According to r2SCAN+rVV10, hexagonal AlP (space group P63/mmc) (remark: without LO-TO splitting) has a highest zone-center phonon frequency of 548 cm⁻¹. At the DFT (PBEsol) level, orthorhombic Mg3ZnO4 (space group Pmm2) (remark: without LO-TO splitting) shows a highest zone-center phonon frequency of 549 cm⁻¹.